ZnBeCd2S2Se2 in #6; r²SCAN+D3(BJ)-ATM; electron effective mass: 0.18 electron masses
Cd4PbSeTe4 in #160; PBEsol+D3(BJ); electron effective mass: 0.27 electron masses
CdGeTeO6 in #149; PBEsol; electron effective mass: 0.25 electron masses
ScSrPO in #26; PBEsol (remark: doubtful); electron effective mass: 0.95 electron masses
AsSCl in P21/m; r²SCAN+D4; electron effective mass: 0.45 electron masses
SnIn2Te2S3 in #1; r²SCAN; electron effective mass: 0.29 electron masses
Zn2K2RbCsO4 in #38; PBEsol; electron effective mass: 0.56 electron masses
ZrGe2S5Te in #8; r²SCAN+rVV10; electron effective mass: 0.50 electron masses
Sr2BaBPO3 in #186; MS-PBEl; electron effective mass: 2.12 electron masses
Li4Rb2KCsTe4 in #107; optPBE-vdW; electron effective mass: 0.25 electron masses
ScLuS2F2 in #74; LDA+SOC; electron effective mass: 0.45 electron masses
Ga2Cu2SeTe3 in #5; PBEsol (remark: doubtful: the gap is so narrow that the bands may be inverted); electron effective mass: 0.03 electron masses
CdZnMg2Se4 in #82; r²SCAN; electron effective mass: 0.18 electron masses
GaZn3ScO6 in #160; PBEsol; electron effective mass: 0.28 electron masses
Zn2Si2PSb3 in #5; PBEsol (remark: doubtful); electron effective mass: 0.18 electron masses
In3LiSb2Te2 in #115; r²SCAN; electron effective mass: 0.07 electron masses